Simulation summary

r2SCAN meta-GGA run on Ni3Zn2Al8 in Cmmm finished: ε_2 at 3 eV excluding the intraband (Drude) term = 20, ε_2 at 5 eV excluding the intraband (Drude) term = 8.7
r2SCAN meta-GGA run on NbIrAl2 in P4/mmm, no. 123 finished: ε_2 at 0.5 eV excluding the intraband (Drude) term = 22, ε_2 at 0.75 eV excluding the intraband (Drude) term = 31, ε_2 at 1 eV excluding the intraband (Drude) term = 31, ε_2 at 1.25 eV excluding the intraband (Drude) term = 26, ε_2 at 1.5 eV excluding the intraband (Drude) term = 23, ε_2 at 2 eV excluding the intraband (Drude) term = 21
r2SCAN meta-GGA run on PdAl6Si2 in P-62m, no. 189 finished: ε_2 at 3 eV excluding the intraband (Drude) term = 24, ε_2 at 5 eV excluding the intraband (Drude) term = 4.6
r2SCAN meta-GGA run on BaPtIn4 in Pmma finished: ε_2 at 3 eV excluding the intraband (Drude) term = 12, ε_2 at 5 eV excluding the intraband (Drude) term = 4.9
r2SCAN+U run on FeRh2O6 in P-31m, no. 162 finished: ε_2 at 3 eV excluding the intraband (Drude) term = 5.3, ε_2 at 5 eV excluding the intraband (Drude) term = 9.2
r2SCAN meta-GGA run on ScAgGa in P63/mmc, no. 194 finished: ε_2 at 0.5 eV excluding the intraband (Drude) term = 15, ε_2 at 0.75 eV excluding the intraband (Drude) term = 5.5, ε_2 at 1 eV excluding the intraband (Drude) term = 11, ε_2 at 1.25 eV excluding the intraband (Drude) term = 26, ε_2 at 1.5 eV excluding the intraband (Drude) term = 21, ε_2 at 2 eV excluding the intraband (Drude) term = 13
r2SCAN meta-GGA run on Li3Tl2 in R-3m, no. 166 finished: ε_2 at 0.5 eV excluding the intraband (Drude) term = 17, ε_2 at 0.75 eV excluding the intraband (Drude) term = 17, ε_2 at 1 eV excluding the intraband (Drude) term = 29, ε_2 at 1.25 eV excluding the intraband (Drude) term = 24, ε_2 at 1.5 eV excluding the intraband (Drude) term = 18, ε_2 at 2 eV excluding the intraband (Drude) term = 19
r2SCAN meta-GGA run on La3Ag5Zn6 in Immm, no. 71 finished: ε_2 at 0.5 eV excluding the intraband (Drude) term = 96, ε_2 at 0.75 eV excluding the intraband (Drude) term = 72, ε_2 at 1 eV excluding the intraband (Drude) term = 46, ε_2 at 1.25 eV excluding the intraband (Drude) term = 34, ε_2 at 1.5 eV excluding the intraband (Drude) term = 24, ε_2 at 2 eV excluding the intraband (Drude) term = 16
r2SCAN meta-GGA run on ScFeRuSi2 in I-4m2 finished: ε_2 at 0.5 eV excluding the intraband (Drude) term = 67, ε_2 at 0.75 eV excluding the intraband (Drude) term = 43, ε_2 at 1 eV excluding the intraband (Drude) term = 36, ε_2 at 1.25 eV excluding the intraband (Drude) term = 33, ε_2 at 1.5 eV excluding the intraband (Drude) term = 28, ε_2 at 2 eV excluding the intraband (Drude) term = 19
r2SCAN meta-GGA run on Sr2Au3Ga6 in P-62m finished: ε_2 at 0.5 eV excluding the intraband (Drude) term = 63, ε_2 at 0.75 eV excluding the intraband (Drude) term = 59, ε_2 at 1 eV excluding the intraband (Drude) term = 60, ε_2 at 1.25 eV excluding the intraband (Drude) term = 38, ε_2 at 1.5 eV excluding the intraband (Drude) term = 22, ε_2 at 2 eV excluding the intraband (Drude) term = 17
r2SCAN meta-GGA run on SrPt2AlGe in P4/nmm, no. 129 finished: ε_2 at 0.5 eV excluding the intraband (Drude) term = 80, ε_2 at 0.75 eV excluding the intraband (Drude) term = 49, ε_2 at 1 eV excluding the intraband (Drude) term = 31, ε_2 at 1.25 eV excluding the intraband (Drude) term = 18, ε_2 at 1.5 eV excluding the intraband (Drude) term = 13, ε_2 at 2 eV excluding the intraband (Drude) term = 7.9
r2SCAN meta-GGA run on LaMgSi in I4/mmm, no. 139 finished: ε_2 at 3 eV excluding the intraband (Drude) term = 17, ε_2 at 5 eV excluding the intraband (Drude) term = 10
r2SCAN meta-GGA run on Cu7Se2S2 in Cmmm, no. 65 finished: ε_2 at 3 eV excluding the intraband (Drude) term = 6.4, ε_2 at 5 eV excluding the intraband (Drude) term = 9.0
r2SCAN meta-GGA run on Zr3Pd2Zn9 in Immm, no. 71 finished: ε_2 at 3 eV excluding the intraband (Drude) term = 9.5, ε_2 at 5 eV excluding the intraband (Drude) term = 11
r2SCAN meta-GGA run on VMn5Si2 in R-3m, no. 166 finished: ε_2 at 0.5 eV excluding the intraband (Drude) term = 39, ε_2 at 0.75 eV excluding the intraband (Drude) term = 23, ε_2 at 1 eV excluding the intraband (Drude) term = 18, ε_2 at 1.25 eV excluding the intraband (Drude) term = 19, ε_2 at 1.5 eV excluding the intraband (Drude) term = 22, ε_2 at 2 eV excluding the intraband (Drude) term = 23
r2SCAN meta-GGA run on YIr3Cu2 in P6/mmm finished: ε_2 at 0.5 eV excluding the intraband (Drude) term = 103, ε_2 at 0.75 eV excluding the intraband (Drude) term = 83, ε_2 at 1 eV excluding the intraband (Drude) term = 55, ε_2 at 1.25 eV excluding the intraband (Drude) term = 43, ε_2 at 1.5 eV excluding the intraband (Drude) term = 43, ε_2 at 2 eV excluding the intraband (Drude) term = 25
r2SCAN meta-GGA run on HfZrTiPd4P4 in Pm, no. 6 finished: ε_2 at 3 eV excluding the intraband (Drude) term = 14, ε_2 at 5 eV excluding the intraband (Drude) term = 8.4
r2SCAN meta-GGA run on Nb4VB6 in Cmmm, no. 65 finished: ε_2 at 3 eV excluding the intraband (Drude) term = 15, ε_2 at 5 eV excluding the intraband (Drude) term = 13
r2SCAN meta-GGA run on ScAgGa4 in Immm, no. 71 finished: ε_2 at 0.5 eV excluding the intraband (Drude) term = 57, ε_2 at 0.75 eV excluding the intraband (Drude) term = 57, ε_2 at 1 eV excluding the intraband (Drude) term = 39, ε_2 at 1.25 eV excluding the intraband (Drude) term = 41, ε_2 at 1.5 eV excluding the intraband (Drude) term = 37, ε_2 at 2 eV excluding the intraband (Drude) term = 28
r2SCAN meta-GGA run on Ca5YPt6 in Cmmm, no. 65 finished: ε_2 at 0.5 eV excluding the intraband (Drude) term = 25, ε_2 at 0.75 eV excluding the intraband (Drude) term = 39, ε_2 at 1 eV excluding the intraband (Drude) term = 55, ε_2 at 1.25 eV excluding the intraband (Drude) term = 45, ε_2 at 1.5 eV excluding the intraband (Drude) term = 35, ε_2 at 2 eV excluding the intraband (Drude) term = 12
r2SCAN meta-GGA run on RhPd3Sn2 in Pmc21 finished: ε_2 at 0.5 eV excluding the intraband (Drude) term = 56, ε_2 at 0.75 eV excluding the intraband (Drude) term = 64, ε_2 at 1 eV excluding the intraband (Drude) term = 53, ε_2 at 1.25 eV excluding the intraband (Drude) term = 34, ε_2 at 1.5 eV excluding the intraband (Drude) term = 26, ε_2 at 2 eV excluding the intraband (Drude) term = 18
r2SCAN meta-GGA run on La3Pd8Au in R3m, no. 160 finished: ε_2 at 0.5 eV excluding the intraband (Drude) term = 40, ε_2 at 0.75 eV excluding the intraband (Drude) term = 46, ε_2 at 1 eV excluding the intraband (Drude) term = 29, ε_2 at 1.25 eV excluding the intraband (Drude) term = 30, ε_2 at 1.5 eV excluding the intraband (Drude) term = 31, ε_2 at 2 eV excluding the intraband (Drude) term = 21
r2SCAN meta-GGA run on VWMoCr in F-43m, no. 216 finished: ε_2 at 3 eV excluding the intraband (Drude) term = 26, ε_2 at 5 eV excluding the intraband (Drude) term = 17
r2SCAN meta-GGA run on CaAg6Ga4 in P-6m2, no. 187 finished: ε_2 at 3 eV excluding the intraband (Drude) term = 7.3, ε_2 at 5 eV excluding the intraband (Drude) term = 4.7